a shorted capacitor of wurtzite ZnO (0001) between NiAl(110) electrodes, 8 cation planes thick, CsCl-type NiAl strained to fit the film, abrupt single-domain model, planes counted from the interface that the polarization points away from by r²SCAN+rVV10 (remark: not checked against measurements) => N(EF) in cation plane 7 0.0064 per eV per cation, N(EF) in cation plane 8 0.037 per eV per cation
wurtzite Al₀.₆₇Sc₀.₃₃N(0001) capacitor with short-circuited Pt(111) electrodes, 8 cation planes thick, ordered alloy with zigzag chains of the rarer cation, fcc Pt strained to fit the film, single domain, with 1/3 F added for each outermost cation at its top interface, polarized away from the top interface, planes counted from the interface that the polarization points away from by r²SCAN+rVV10 (remark: not checked against measurements; an interface reacted) => N(EF) in cation plane 7 0.013 per eV per cation, N(EF) in cation plane 8 0.019 per eV per cation